Simulation summary

According to r²SCAN, Ba<sub>2</sub>CuAuO<sub>4</sub> (P4/mmm) has an rms displacement of O along c at 298 K of 0.113 angstrom and a u<sub>rms</sub> of O perpendicular to c at 298 K of 0.100 angstrom. According to r²SCAN+rVV10, olivine-type Ca<sub>2</sub>SnS<sub>4</sub> has an rms displacement u<sub>rms</sub> of Ca along [100] at T = 298 K of 0.123 angstrom, an rms displacement u<sub>rms</sub> of Ca along [010] at T = 298 K of 0.117 angstrom, an rms displacement of Ca along c at 298 K of 0.111 angstrom, an rms displacement u<sub>rms</sub> of Sn along [100] at T = 298 K of 0.112 angstrom, an rms displacement u<sub>rms</sub> of Sn along [010] at T = 298 K of 0.112 angstrom and an rms displacement of Sn along c at 298 K of 0.088 angstrom. According to r²SCAN, Cr<sub>3</sub>B<sub>4</sub> (Immm) has an rms displacement u<sub>rms</sub> of Cr along [100] at T = 298 K of 0.053 angstrom, an rms displacement u<sub>rms</sub> of Cr along [010] at T = 298 K of 0.059 angstrom, an rms displacement of Cr along c at 298 K of 0.049 angstrom, an rms displacement u<sub>rms</sub> of B along [100] at T = 298 K of 0.056 angstrom, an rms displacement u<sub>rms</sub> of B along [010] at T = 298 K of 0.067 angstrom and an rms displacement of B along c at 298 K of 0.060 angstrom. According to r²SCAN+U, MnInGaF6 (P312) has an rms displacement of Mn along c at 298 K of 0.182 angstrom, a u<sub>rms</sub> of Mn perpendicular to c at 298 K of 0.124 angstrom, an rms displacement of In along c at 298 K of 0.190 angstrom, a u<sub>rms</sub> of In perpendicular to c at 298 K of 0.186 angstrom, an rms displacement of Ga along c at 298 K of 0.165 angstrom and a u<sub>rms</sub> of Ga perpendicular to c at 298 K of 0.121 angstrom. At the r²SCAN level, Na<sub>2</sub>Dy<sub>2</sub>B<sub>2</sub>TeO<sub>10</sub> (P2<sub>1</sub>/c) shows an rms displacement u<sub>rms</sub> of O along [100] at T = 298 K of 0.086 angstrom, an rms displacement u<sub>rms</sub> of O along [010] at T = 298 K of 0.091 angstrom and an rms displacement of O along c at 298 K of 0.085 angstrom. According to r²SCAN, SrGd<sub>2</sub>O<sub>4</sub> (Pnma) has an rms displacement u<sub>rms</sub> of O along [100] at T = 298 K of 0.094 angstrom, an rms displacement u<sub>rms</sub> of O along [010] at T = 298 K of 0.080 angstrom and an rms displacement of O along c at 298 K of 0.086 angstrom. At the r²SCAN level, Ca3AsN (Pnma) shows an rms displacement u<sub>rms</sub> of Ca along [100] at T = 298 K of 0.109 angstrom, an rms displacement u<sub>rms</sub> of Ca along [010] at T = 298 K of 0.109 angstrom, an rms displacement of Ca along c at 298 K of 0.107 angstrom, an rms displacement u<sub>rms</sub> of As along [100] at T = 298 K of 0.105 angstrom, an rms displacement u<sub>rms</sub> of As along [010] at T = 298 K of 0.098 angstrom and an rms displacement of As along c at 298 K of 0.104 angstrom. According to r²SCAN+rVV10, Bi2Sb2Te3Se3 (R3m) has an rms displacement of Bi along c at 298 K of 0.136 angstrom, a u<sub>rms</sub> of Bi perpendicular to c at 298 K of 0.105 angstrom, an rms displacement of Sb along c at 298 K of 0.148 angstrom, a u<sub>rms</sub> of Sb perpendicular to c at 298 K of 0.110 angstrom, an rms displacement of Te along c at 298 K of 0.128 angstrom and a u<sub>rms</sub> of Te perpendicular to c at 298 K of 0.103 angstrom.